Task: estimate the HSE06 result for B on C's site next to S on C's site in 4H-SiC (P63mc) (in its lowest form at each charge) (remark: not checked against measurements).
Answer: ε(0/-1) − E_VBM at ΔV/V = -1.5% (hydrostatic) 3.032 eV, ε(0/-1) − E_VBM at ΔV/V = +1.5% (hydrostatic) 2.985 eV, thermodynamic transition level ε(0/-1) relative to the valence band maximum under +2% biaxial strain in the (001) plane 2.821 eV, ε(0/-1) − E_VBM for the lowest-energy orientation under [100] uniaxial stress at -1% strain 2.939 eV and ε(0/-1) − E_VBM for the lowest-energy orientation under [100] uniaxial stress at +1% strain 2.945 eV